Computed values

* Bi4Mn2CaBa (space group P4mm): PBE (remark: not the ground state; doubtful: it includes the strain energy of another functional's geometry) formation energy from the elements -0.3 eV/atom
* NbHf2GaO8 (space group I-4): r²SCAN formation energy from the elements -3.2 eV/atom
* Fe4GeSi3 (space group R3): revPBE (remark: doubtful: it includes the strain energy of another functional's geometry) formation energy from the elements -0.3 eV/atom
* Ti2YKO6 (space group Amm2): PBEsol (remark: doubtful: it includes the strain energy of another functional's geometry) formation energy from the elements -3.1 eV/atom
* CdRbI3 (space group P63mc): LDA formation energy from the elements -1.2 eV/atom
* Li2GeMoSe6 (space group R-3): LAK (remark: doubtful: it includes the strain energy of another functional's geometry) formation energy from the elements -0.3 eV/atom
* GaAl2BN4 (space group Ama2): PET-OMat-S (machine-learned potential) formation energy from the elements -1.0 eV/atom
* Ge5S3Se7 (space group P3m1): LDA formation energy from the elements -0.2 eV/atom
* NbSi4C5 (space group I-4m2): LDA (remark: doubtful: it includes the strain energy of another functional's geometry) formation energy from the elements 0.0 eV/atom
* InSe (space group I4/mcm): rev-vdW-DF2 formation energy from the elements -0.5 eV/atom; vs measured: InSe (phase not stated): formation enthalpy = -28 kcal/mol (298 K)
* SnCdO3 (space group R3m): MACE-MPA-0 (machine-learned potential) formation energy from the elements -1.4 eV/atom
* AuCo3 (space group Pm-3m): PBEsol formation energy from the elements 0.2 eV/atom
* A15 PtCr3, Pm-3n starting configuration: rVV10 formation energy from the elements 0.0 eV/atom
* ReMoSe4 (space group Cm): LDA (remark: doubtful: it includes the strain energy of another functional's geometry) formation energy from the elements -0.4 eV/atom
* PtFeCo3Ni3 (space group P4mm): AM05 formation energy from the elements 0.0 eV/atom
* Co7V4Ge6 (space group Im-3m): PBE (remark: doubtful: it includes the strain energy of another functional's geometry) formation energy from the elements -0.2 eV/atom